{"formula": "LaRuPbSi", "sg": "P21/m", "xc": "LDA", "remark": "doubtful: it includes the strain energy of another functional's geometry", "formation enthalpy [eV atom⁻¹]": -0.66}
{"formula": "InAl5PSb5", "sg": "P3m1", "xc": "r2SCAN", "formation enthalpy [eV atom⁻¹]": -0.27}
{"formula": "Cr3Sn", "sg": "Pm-3n", "xc": "RPA@r2SCAN", "formation enthalpy [eV atom⁻¹]": 0.14}
{"formula": "Nb2VAu2", "sg": "I4/mmm", "xc": "r2SCAN", "formation enthalpy [eV atom⁻¹]": -0.15}